Computed values

PBEsol ΔSCF on r2SCAN+rVV10 geometries gives a C atom (bonded to 3 H and C; one of 6 alike) of intact adsorbed SiH2(NHtBu)2 on bare MgO(100) (coverage 0.71 per nm²) (remark: not checked against measurements) a core-level C 1s binding-energy shift (relative to C bonded to 3 H and C in gaseous SiH2(NHtBu)2) of -0.86 eV.
HSE06 gives a gallium dopant on an aluminum site complexed with interstitial nitrogen (Ga(Al)–N(i)) in 2H-AlN (charge +1, spin 1, about Cs symmetry, nucleus: Ga with 4 N at 1.89 to 1.96 Å, part of the defect, 1.96 Å from the atom with the most spin) (remark: the isotropic part lacks core polarization) a gallium-69 contact hyperfine constant of 43.8 MHz and a b(⁶⁹Ga) (axial hf term, A∥ = a + 2b) of 11.0 MHz.
r2SCAN-D4/SMD//B3LYP-D4 predicts that the cleavage of the V–O bond by aqueous F⁻ in the VO(OH)2-OVO(OH)2 cluster model of V2O5 (explicit solvation by 3 further H2O, 1 mol dm⁻³ etchant, mechanism in which the metal first coordinates the new ligand) (remark: this method missed its lab check; the change with temperature is unreliable; the vibrations don't confirm a saddle; the metal has fewer neighbors than in many solids, so may react far more easily than its film; the metal may hold too few waters; ωB97M-V's barriers on metals are below measured ones; forms with a further bridge, which can be much lower, were left out) has a log₁₀(k_TST/s⁻¹) per bond (80 °C, [etchant] = 1 M) of 4.6.
HSE06 on r2SCAN geometries gives an In atom (bonded to 5 O at 2.08 to 2.19 Å) in In2O3 in the amorphous state (sample 6, generated by quenching, no defect introduced) (remark: such values missed their lab check, which had only other elements; a learned potential made the glass) a nuclear quadrupole interaction constant C_Q(¹¹⁵In) of 270 MHz.
rev-vdW-DF2 gives an ordered monolayer of the alcohol C4H10O (R-OH → RO* + ½ H2, R = butyl) on Rh(111) (clean surface) (1-molecule cell, 4.02 molecules/nm²) (remark: this kind of calculation missed its lab check; such tilts were far too large) a tilt angle of the tails relative to the surface normal of 45 deg.
binary-encounter-Bethe (BEB) theory on G0W0 levels//ωB97X-D3(BJ) gives gaseous CoH(CO)2 (name: dicarbonylhydridocobalt) (remark: not checked against measurements) an electron-impact ionization rate constant (Maxwellian EEDF, T_e = 2 eV) of 3.4e-16 m³/s, an electron-impact ionization rate constant (Maxwellian EEDF, T_e = 3 eV) of 2.2e-15 m³/s, an electron-impact ionization rate constant (Maxwellian EEDF, T_e = 5 eV) of 1.2e-14 m³/s and an electron-impact ionization rate constant (Maxwellian EEDF, T_e = 10 eV) of 6.3e-14 m³/s.
PBEsol ΔSCF on r2SCAN+rVV10 geometries gives a surface Si atom (bonded to 3 N, and to O of the adsorbate; 0.3 Å below the adsorbate-free surface's top heavy atom) beside intact adsorbed AlMe2(OiPr) on β-Si3N4 (0001) surface without adsorbates (surface concentration Γ = 0.67 nm⁻²) (remark: its lab check passed, but had no case like this; the surface is metastable, as it has a lower form; at best metastable, as a reacted form is lower) a Si 2p3/2 core ionization energy (relative to the vacuum level of the surface with no adsorbate, calibrated using one experimental peak) of 107.85 eV and a ΔBE(Si 2p3/2) vs. the substrate peak of 1.12 eV.
harmonic transition-state theory on RPBE//rev-vdW-DF2 predicts that the reaction Ru(Me-amd)2(CO)2* → Ru(CH3NC(CH3)NCH2)(Me-amd)(CO)2* + H* on Al-terminated RuAl(100) precovered with 14.9 Al per nm² (1.61 nm² cell, Me-amd: N,N'-dimethylacetamidinate) (remark: the surface itself rearranges; the layer is metastable; may be too fast, as any rise to the separated fragments isn't counted) has a log10 of the reactive sticking probability at 300 °C of -23.8.
HSE06 on r2SCAN geometries gives an O atom (bonded to 2 In and 1 Ga at 1.86 to 2.26 Å) in amorphous InGaO_x (In/Ga = 1/5) (sample 3, generated by quenching, no defect introduced) (remark: such values missed their lab check; a learned potential made the glass) a nuclear quadrupole coupling constant C_Q of ¹⁷O of 4.15 MHz.
r2SCAN predicts that an O atom (bonded to 2 In, 1 Ga and 1 Zn; 3.36 Å from the defect) at an O vacancy holding one H (charge -1; as H on metal; the missing O was bonded to 2 Ga and 1 Zn; nearest metals Ga at 1.4 Å, Zn at 1.9 Å, Ga at 2.3 Å, Ga at 3.0 Å and Zn at 3.4 Å) in InGaZnO4 in the amorphous state (remark: such values missed their lab check; a learned potential made the glass; it may ionize in a larger cell; metals trap two of the electrons, and in HSE06 such forms are almost never as stable as charge +1) has a nuclear quadrupole coupling constant C_Q of ¹⁷O of 2.58 MHz and an EFG tensor asymmetry of 0.67.
PBEsol on r2SCAN geometries gives substitutional La on the Ni site in amorphous Ni60Nb40 (sample mean, one value per site) (remark: not checked against measurements; a learned potential made the glass; only 2 sites gave a value) an E_sub (vs. bulk La and bulk Ni) of 2.54 eV.
LAK on r2SCAN geometries gives an O atom (bonded to 2 In and 1 Zn; to 2 In and 2 Zn without the defect; 1.64 Å from the defect) at interstitial H (charge +1; as a hydroxyl; nearest metals Zn at 2.2 Å, Zn at 2.5 Å, In at 2.7 Å, In at 2.8 Å and Zn at 2.8 Å) in amorphous InZnO_x (In/Zn = 1/3) (remark: such values missed their lab check; a learned potential made the glass) a nuclear quadrupole coupling constant C_Q of ¹⁷O of 2.75 MHz.